Mg2V3N5 (P-1), no spin by DFT-r2SCAN => mean atomic volume 9.0 Å3/atom
IrSBr5 (Cc, no. 9) by DFT-HSE06 => calculated Eg (direct) 2.94 eV
IBrCl2 (P-1) by rev-vdW-DF2 => calculated VBM–CBM gap 1.21 eV
potassium iron oxide (K2Fe4O7) (P-31m, no. 162) by r²SCAN+rVV10 => net magnetization 0.00 μB/atom